Simulation summary

## Co2TiSi, (110)-oriented film, thickness of about 8 Å, with substitution of the outermost Co by Rh
DFT-PBEsol results
remark: doubtful
net magnetic moment μ: 0.16 μB/atom

## Ni3Co4 (110) surface [Immm], 4.0 Å thin film
DFT-PBEsol results
net magnetic moment μ: 1.30 μB/atom

## PuLaBr6 [P-3]
DFT-PBEsol results
net magnetic moment μ: 0.62 μB/atom

## PtCo2W (100) surface [I-4m2], 7.3 Å thin film
DFT (LDA) results
net magnetic moment μ: 0.43 μB/atom

## Pt6RhCo3La2 [C2/m]
DFT (r2SCAN) results
remark: not the ground state
net magnetic moment μ: 0.62 μB/atom

## Ni2Co6Fe, (001)-oriented film, around 10 Å in thickness, indices relative to the ordered structure's axes, outermost Co exchanged for Pd
DFT (LDA) results
net magnetic moment μ: 1.22 μB/atom

## CoIr [P-6m2]
DFT (r2SCAN) results
net magnetic moment μ: 1.28 μB/atom

## Mn (10-10) surface [P6_3/mmc], 8.5 Å thin film
DFT-PBEsol results
remark: doubtful
net magnetic moment μ: 0.09 μB/atom